DFT results

crystal & symmetry & case & functional & result \\
\hline
Sc2SbSe & R-3m & Bi substituting for Sc, 1 in 14 & HISS & density of states within about 0.4 eV of the Fermi energy 0.374 states/eV per atom \\
Au₈CdCu₅Zn₂ & Cm & close pair & DFT (PBEsol) & density of states within about 0.4 eV of the Fermi energy 0.294 states/eV per atom; pair interaction energy E_int (negative values indicate attraction) -0.220 eV \\